Computed values

| crystal | symmetry | functional | result | expt. |
|---|---|---|---|---|
| tetragonal BiSr2H | No. 129 | r2SCAN | density 5.66 g cm⁻³; decomposition energy ΔE_d (compound minus competing phases) -23 meV atom⁻¹ | - |
| rhombohedral BePtSi3 | No. 160 | r2SCAN | density 5.95 g cm⁻³; decomposition energy ΔE_d (compound minus competing phases) 192 meV atom⁻¹; cohesive energy E_c 4.85 eV per atom; electronic DOS g(E_F) 0.27 per eV per atom | - |
| orthorhombic CaKH3 | No. 62 | r²SCAN+rVV10 | density 1.58 g cm⁻³; decomposition energy ΔE_d (compound minus competing phases) 41 meV atom⁻¹; cohesive energy E_c 2.53 eV per atom | - |
| cubic sodium bismuth disulfide | No. 227 | r²SCAN+rVV10 | density 5.25 g cm⁻³; decomposition energy ΔE_d (compound minus competing phases) -97 meV atom⁻¹; cohesive energy E_c 3.35 eV per atom | - |
| orthorhombic Sn2RhNa | No. 63 | r2SCAN | density 7.01 g cm⁻³; electronic DOS g(E_F) 0.379 per eV per atom | - |
| cubic SnAgSb | No. 198 | PBEsol | density 7.79 g cm⁻³; electronic DOS g(E_F) 0.45 per eV per atom | - |
| orthorhombic Sn5Ru6Y3 | No. 71 | r2SCAN | density 8.68 g cm⁻³; decomposition energy ΔE_d (compound minus competing phases) 83 meV atom⁻¹; cohesive energy E_c 5.12 eV per atom; electronic DOS g(E_F) 0.57 per eV per atom | - |
| Tl4ZnB4O9 | C2 | r2SCAN | density 6.33 g cm⁻³; decomposition energy ΔE_d (compound minus competing phases) 50 meV atom⁻¹; cohesive energy E_c 5.22 eV per atom | - |
| ThBN | Cmcm | r2SCAN | density 10.56 g cm⁻³; cohesive energy E_c 6.98 eV per atom; electronic DOS g(E_F) 0.267 per eV per atom | - |
| hexagonal bismuth(I) bromide | No. 194 | r²SCAN+rVV10 | density 4.54 g cm⁻³; decomposition energy ΔE_d (compound minus competing phases) 280 meV atom⁻¹; cohesive energy E_c 2.28 eV per atom; electronic DOS g(E_F) 0.00 per eV per atom | - |
| rhombohedral Li5Ge2 | No. 166 | r2SCAN | density 2.89 g cm⁻³; decomposition energy ΔE_d (compound minus competing phases) 0 meV atom⁻¹; cohesive energy E_c 2.62 eV per atom; electronic DOS g(E_F) 0.14 per eV per atom | - |
| rhombohedral Be2OsSi2 | No. 166 | r2SCAN | density 7.72 g cm⁻³; cohesive energy E_c 5.03 eV per atom; electronic DOS g(E_F) 0.08 per eV per atom | - |
| rhombohedral BiPbTe3 | No. 160 | optB86b-vdW | density 7.78 g cm⁻³; decomposition energy ΔE_d (compound minus competing phases) 89 meV atom⁻¹; electronic DOS g(E_F) 0.78 per eV per atom | - |
| CsRbAu | C2/m | r2SCAN | density 4.08 g cm⁻³; decomposition energy ΔE_d (compound minus competing phases) 8 meV atom⁻¹; cohesive energy E_c 1.86 eV per atom; electronic DOS g(E_F) 0.64 per eV per atom | - |
| CsNbB2O6 | Pmn21 | r2SCAN | density 3.86 g cm⁻³; decomposition energy ΔE_d (compound minus competing phases) -12 meV atom⁻¹; cohesive energy E_c 6.37 eV per atom | - |
| trigonal Sn3TeSe5 | No. 157 | r²SCAN+rVV10 | density 5.90 g cm⁻³; decomposition energy ΔE_d (compound minus competing phases) 18 meV atom⁻¹; cohesive energy E_c 3.32 eV per atom | - |
| rhombohedral Y4SrSe5 | No. 166 | r²SCAN+rVV10 | density 5.63 g cm⁻³; decomposition energy ΔE_d (compound minus competing phases) 6 meV atom⁻¹; cohesive energy E_c 5.39 eV per atom; electronic DOS g(E_F) 0.38 per eV per atom | - |
| LiZn2O(BO3) | Pc | r2SCAN | density 4.29 g cm⁻³; decomposition energy ΔE_d (compound minus competing phases) 47 meV atom⁻¹; cohesive energy E_c 4.81 eV per atom | - |
| monoclinic PtCa3O4 | No. 12 | r²SCAN+rVV10 | density 5.92 g cm⁻³; decomposition energy ΔE_d (compound minus competing phases) 105 meV atom⁻¹; cohesive energy E_c 5.55 eV per atom | - |
| Li2As | Fm-3m | PBEsol | density 2.75 g cm⁻³; electronic DOS g(E_F) 0.69 per eV per atom | - |
| trigonal Ni2CeLiP2 | No. 164 | r2SCAN | density 6.33 g cm⁻³; decomposition energy ΔE_d (compound minus competing phases) 2 meV atom⁻¹; cohesive energy E_c 4.62 eV per atom; electronic DOS g(E_F) 0.73 per eV per atom | - |
| monoclinic Ba2O2F2 | No. 12 | r2SCAN | density 5.29 g cm⁻³; cohesive energy E_c 5.04 eV per atom | - |
| tetragonal CdBaSb2 | No. 139 | r2SCAN | density 6.31 g cm⁻³; decomposition energy ΔE_d (compound minus competing phases) 17 meV atom⁻¹; cohesive energy E_c 2.81 eV per atom; electronic DOS g(E_F) 0.16 per eV per atom | density 6.56 g/cm³ (SrZnBi2 type, single crystal, X-ray density, X-ray diffraction) |
| monoclinic TaCu2LiO4 | No. 15 | r2SCAN | density 6.74 g cm⁻³; decomposition energy ΔE_d (compound minus competing phases) 52 meV atom⁻¹; cohesive energy E_c 5.55 eV per atom | - |